According to PBEsol, Pd3Ni3GeSi2 (P-6) (-3% biaxial strain in the (0001) plane, other dimensions held) has a near-Fermi-level density of states (DOS, window half-width ≈ 0.2 eV) of 0.239 states/eV per atom, a strain energy per atom of 33.21 meV/atom and a mean in-plane normal stress in the tension-positive convention of -14.96 GPa. At the PBE level, AuSbTe₂ (R3m, rhombohedral) (-0.5% (0001) biaxial strain) shows a near-Fermi-level density of states (DOS, window half-width ≈ 0.2 eV) of 0.601 states/eV per atom, a mean carrier speed at the Fermi energy of 8.005 10⁵ m/s and a mean in-plane normal stress in the tension-positive convention of -0.174 GPa. According to LDA (VWN), VGeSi (Fdd2, orthorhombic) (uniaxial strain ∥ [100]: -0.75%) has a near-Fermi-level density of states (DOS, window half-width ≈ 0.2 eV) of 0.577 states/eV per atom. At the PBE+D3(BJ) level, CdAsTe₃ (C2/m, monoclinic) (-2% (001) biaxial strain) (remark: doubtful) shows a near-Fermi-level density of states (DOS, window half-width ≈ 0.2 eV) of 0.237 states/eV per atom. According to RPBE, AlB2-type titanium diboride (-2% (112̄0) biaxial strain) has a near-Fermi-level density of states (DOS, window half-width ≈ 0.2 eV) of 0.123 states/eV per atom, a strain energy per atom of 13.96 meV/atom and a mean in-plane normal stress in the tension-positive convention of -13.29 GPa. At the rSCAN level, MoPAs (Cm) (+0.8% uniaxial strain along [100]) shows a near-Fermi-level density of states (DOS, window half-width ≈ 0.2 eV) of 0.272 states/eV per atom. At the PBEsol level, LaScMn₂O₆ (P3̄m1, trigonal) (at the lattice parameters of LuScMn₂O₆) shows a near-Fermi-level density of states (DOS, window half-width ≈ 0.2 eV) of 0.131 states/eV per atom, a spin polarization near E_F of -25.47 % and a largest atomic spin magnetic moment of 3.448 μ_B. At the PBE level, AgAl₃ (P4/mmm, tetragonal) (-1% (001) biaxial strain) shows a near-Fermi-level density of states (DOS, window half-width ≈ 0.2 eV) of 0.356 states/eV per atom and a mean in-plane normal stress in the tension-positive convention of -2.034 GPa. According to PBE, VSnSe₄ (P3̄m1, trigonal) has a near-Fermi-level density of states (DOS, window half-width ≈ 0.2 eV) of 0.444 states/eV per atom, a spin polarization near E_F of 69.46 % and a largest atomic spin magnetic moment of 1.674 μ_B. According to PBE+D3(BJ), AuSbPBr (P3m1, trigonal) (1 GPa) has a near-Fermi-level density of states (DOS, window half-width ≈ 0.2 eV) of 0.378 states/eV per atom. According to PBE+SOC, CuSe (cupric selenide) (P4/nmm, tetragonal) (+0.8% (001) biaxial strain) has a near-Fermi-level density of states (DOS, window half-width ≈ 0.2 eV) of 0.696 states/eV per atom. At the optB88-vdW level, HfTiSi₂ (P2₁/m, monoclinic) (uniaxial strain ∥ [100]: -2.4%) shows a near-Fermi-level density of states (DOS, window half-width ≈ 0.2 eV) of 0.275 states/eV per atom.